hcp Ti, migration of the O interstitial, path: the lowest for long-range travel | r²SCAN (remark: the same calculation in PBEsol missed its lab check) | minimum eigenvalue of ΔPij = Pij(saddle) − ⟨Pij(ground state)⟩, averaged over orientations, P being the elastic dipole tensor (positive for expansion) 2.1 eV | intermediate principal value of the saddle-point elastic dipole tensor relative to the orientation-averaged ground state (positive = expansive) 4.2 eV | max. principal value of the migration dipole tensor, transition state minus orientational average of the ground state (> 0 for expansion) 5.2 eV
TS2 for cleavage of the Ga–O bond of the Ga2O3 model cluster GaF2(H2O)-OGa(OH)2(H2O) by HCl in water, 3 further explicit waters, etchant at 1 mol/L, its parts already together, a path on which the metal first binds the new group; at this point: Ga-O breaks | B3LYP-D4/C-PCM | gallium–oxygen separation along the bond to the leaving group 2.654 angstrom | modulus of the imaginary frequency ωi 115 1/cm
adsorbed Mo monomer on TiN(111) precovered with one monolayer of O in the positions of the next N atoms | transition-state theory on r2SCAN+rVV10 (remark: this method missed its lab check on barriers; an idealized termination) | single-path hopping rate in the most favorable direction at 25 °C 0.027 s⁻¹ | single-path hopping rate in the most favorable direction at 100 °C 24 s⁻¹ | single-path hopping rate in the most favorable direction at 250 °C 55000 s⁻¹ | single-path hopping rate in the most favorable direction at 400 °C 4e+06 s⁻¹
reaction H2O2 + GeH(OH)(GeH3)2 → H2O + Ge(OH)2(GeH3)2 in aqueous solution, undissociated molecules at 1 mol/L in pure water, no explicit solvent | PBE0-D3(BJ)/SMD//B3LYP-D4 (remark: checked against only a few measurements) | G(products) − G(reactants) at 25 °C -369.9 kJ/mol